DFT results

crystal & space group & case & theory & remark & result \\
\hline
BiAl(BO3)2 & P-31c & - & HSE06 & - & calculated smallest direct gap 5.63 eV \\
Ta$_{8}$SbS & P4mm & - & r²SCAN & - & formation energy from the elements -0.24 eV atom⁻¹ \\
Rb$_{2}$CaZn$_{2}$Si$_{2}$H$_{10}$ & P-1 & - & r²SCAN & - & bulk elastic modulus 14 GPa \\
Ca$_{3}$Al$_{2}$Te$_{2}$O$_{12}$ & P1 & - & r²SCAN & - & bulk elastic modulus 169 GPa \\
CaLuHfN$_{3}$ & P3$_{1}$12 & - & HSE06 & - & calculated E$_{gap}$ 1.37 eV \\
Y$_{2}$Os$_{3}$BeSi$_{4}$ & P-4m2 & - & r²SCAN & - & bulk elastic modulus 160 GPa \\
Ir2TeS3 & Pnma & (001) surface & r²SCAN+rVV10 & - & specific surface energy 0.94 J/m^2 \\
Lu$_{2}$Mg$_{5}$O$_{8}$ & I4/mmm & - & r²SCAN & - & G 113 GPa; elastic modulus (E) 273 GPa \\
Na15Al17Se32 & P1 & - & HSE06 & - & calculated energy gap including spin-orbit interaction 2.28 eV \\
Ti3WGe4Sb4 & P4/nmm & - & r²SCAN & - & G 89 GPa; elastic modulus (E) 213 GPa \\
Rb2SrV2O6 & I4/mmm & - & r²SCAN & - & density 4.62 g cm⁻³; signed distance to the hull of all other phases (positive above) 140 meV atom⁻¹; cohesive energy (E$_{coh}$) 5.22 eV atom⁻¹ \\
La$_{3}$Mg$_{4}$Cd$_{4}$Hf$_{2}$Ta$_{3}$O$_{24}$ & P1 & (110) surface plane & r²SCAN & - & specific surface energy 1.32 J/m^2 \\
Cu$_{4}$TiTe$_{4}$ & I-42m & hydrogen interstitial & r²SCAN, against HSE06's band edges & - & donor transition level below the conduction band minimum 0.92 eV; acceptor level position above E$_{v}$ 0.96 eV; depth ΔE of the deepest defect level from the closer of E$_{c}$ and E$_{v}$ 0.65 eV; formation energy of interstitial H⁺ with the Fermi level at the valence band maximum (H$_{2}$ gas reference) 1.18 eV \\
scandium chromate & Fmm2 & - & HSE06 & - & calculated E$_{gap}$ 2.89 eV \\
RbGaTe$_{2}$ & I-42d & - & r²SCAN+rVV10 & - & density 4.66 g cm⁻³; signed distance to the hull of all other phases (positive above) 46 meV atom⁻¹; cohesive energy (E$_{coh}$) 3.02 eV atom⁻¹ \\
ZnSn$_{2}$Se$_{5}$ & P-1 & - & r²SCAN+rVV10 & - & bulk elastic modulus 44 GPa \\
AgMgPO4·H2O & Pc & - & HSE06 & - & formation energy from the elements -1.81 eV atom⁻¹ \\
Cs$_{2}$AuTl$_{2}$In$_{4}$ & I4/mmm & - & GGA-PBEsol & - & density 7.52 g cm⁻³; signed distance to the hull of all other phases (positive above) 21 meV atom⁻¹; density of states at the Fermi level 0.42 per eV per atom \\
Ba8Zr3TiSe2S14 & Cmmm & - & HSE06 & - & calculated smallest direct gap 1.01 eV; calculated energy gap including spin-orbit interaction 1.01 eV \\
La$_{2}$Ni$_{3}$CuSb$_{4}$ & P-4m2 & neutral nickel vacancy, Ni-rich growth conditions & r²SCAN & - & E$_{f}$ 0.23 eV \\
Sr$_{4}$CuFe$_{3}$O$_{12}$ & Im-3m & - & r²SCAN & - & G 92 GPa; elastic modulus (E) 231 GPa \\
LiLa$_{3}$SnTe$_{3}$ & Cc & (13-1) surface plane & r²SCAN+rVV10 & may be polar & specific surface energy 0.74 J/m^2 \\
SmGaO$_{3}$ & R-3c & - & r²SCAN & 4f moments left out & total magnetic moment per atom 0.00 μ_B/atom \\
Ba$_{2}$Cu$_{2}$ZnO$_{2}$Te$_{2}$ & Cmce & - & HSEsol & - & total magnetic moment per atom 0.00 μ_B/atom \\
RhPt$_{2}$ & Cmcm & (151) surface plane & r²SCAN+rVV10 & - & specific surface energy 2.46 J/m^2 \\
Y4Hf5N10 & C2/m & (20-3) surface & r²SCAN & - & E$_{vac}$ − E$_{F}$ 2.50 eV \\
GeSi$_{4}$C$_{5}$ & P2$_{1}$ & (10-2) surface plane & r²SCAN & - & specific surface energy 2.65 J/m^2 \\
Hf$_{3}$GeB$_{4}$ & P-6m2 & - & r²SCAN & - & total magnetic moment per atom 0.00 μ_B/atom \\
Ti$_{3}$ZnGa$_{8}$ & P4/mmm & - & r²SCAN & - & formation energy from the elements -0.36 eV atom⁻¹ \\
MoAlSi & I4mm & - & r²SCAN & - & atomic volume 14.3 Å³/atom \\
BaHf12S8 & P21/m & - & r²SCAN & - & bulk elastic modulus 104 GPa \\
HgAl$_{2}$O$_{4}$ & Fd-3m & - & r²SCAN & - & density 7.00 g cm⁻³; signed distance to the hull of all other phases (positive above) 104 meV atom⁻¹; cohesive energy (E$_{coh}$) 5.08 eV atom⁻¹ \\